First-principles data

Task: estimate the LC-ωPBE-D3(BJ)/SMD//B3LYP-D4 result for the aqueous cleavage of the Hf-O bond of Hf(OH)3-OHf(OH)3 (a cluster model of HfO2) by HF2⁻ with NH4⁺ (3 further explicit waters, etchant at 1 mol/L, its parts already together, a path on which the metal first binds the new group) (remark: this method missed its lab check; the change with temperature is unreliable; the metal has fewer neighbors than in many solids, so may react far more easily than its film; the metal may hold too few waters; ωB97M-V's barriers on metals are below measured ones; forms with a further bridge, which can be much lower, were left out).
Answer: log10 of the per-bond transition state theory rate in s⁻¹ at 80 °C with 1 M preformed etchant complex 4.9